With r2SCAN with spin–orbit coupling, we obtain for BaLaAuTe3 (space group Cmcm) (remark: The undoped crystal's own electrons and holes change the coefficient by 10 μV/K or more up to 10¹⁸ per cm³ at 900 K, and the second set's often at heavier doping and lower temperature too. Those values hang on the gap, and on giving electrons and holes the same relaxation time. r2SCAN usually makes a gap too narrow. HSE06 gives these bands a gap of 1.17 eV) a Seebeck coefficient at zero doping and T = 600 K of 122 μV/K and a Seebeck coefficient at zero doping and T = 900 K of 37 μV/K.